crystal & space group & system & theory & remark & DOS near E$_F$ (about ±0.4 eV) [states/eV per atom] \\
\hline
Pd$_2$Pt$_2$W & C2/m & - & GGA-PBEsol & - & 0.723 \\
AgAu$_3$Cu$_3$In & P$\bar{6}$m2 & 3 + 3 superlattice & GGA-PBEsol & doubtful: the k-mesh, or the interpolation on it, may be too coarse & 0.278 \\
AuGeSiTi & P4/nmm & - & GGA-PBEsol & - & 0.521 \\
CdPd$_3$ & P6$_3$/mmc & - & GGA-PBEsol & - & 0.868 \\
CoMoRhTa & Pmmm & - & DFT-LDA & - & 0.915 \\
Pd$_3$Sn & Pmmn & - & TPSS & - & 0.411 \\
MoPt2 & I4/mmm & - & HSE03 & - & 0.549 \\
Ag$_2$Au$_2$Pd & Pmmn & 2 + 2 superlattice & HSE06 hybrid DFT & doubtful & 0.249 \\
As$_2$Ru$_3$ & P$\bar{3}$m1 & - & LAK & - & 0.624 \\
MoS$_2$SeTeTi & P3m1 & 2 + 2 superlattice & HSE06 hybrid DFT & - & 0.203 \\
IrRhW$_2$ & Pmma & 1 + 1 superlattice & r2SCAN meta-GGA & - & 0.673 \\
W2C & Pbcn & - & r2SCAN meta-GGA & - & 0.460 \\